tetragonal SiS2 (I-42d), (110) surface, 8.0 Å film; DFT (PBE); average nearest-neighbor distance 2.080 angstrom; extent of the slab's atomic coordinates along the surface normal 7.843 angstrom; shortest nearest-neighbor distance 1.951 angstrom
wurtzite MgTe, (10-10) facet, d_slab = 4.0 Å; r2SCAN meta-GGA; average nearest-neighbor distance 2.715 angstrom; extent of the slab's atomic coordinates along the surface normal 1.907 angstrom; shortest nearest-neighbor distance 2.715 angstrom
bcc Fe (Im-3m, no. 229), (001) facet, d_slab = 5.7 Å; DFT (PBE); average nearest-neighbor distance 2.440 angstrom; extent of the slab's atomic coordinates along the surface normal 4.292 angstrom; shortest nearest-neighbor distance 2.440 angstrom
rock-salt ZrC (Fm-3m), (001) surface, 7.0 Å film; DFT (PBEsol); average nearest-neighbor distance 2.279 angstrom; extent of the slab's atomic coordinates along the surface normal 4.621 angstrom; shortest nearest-neighbor distance 2.247 angstrom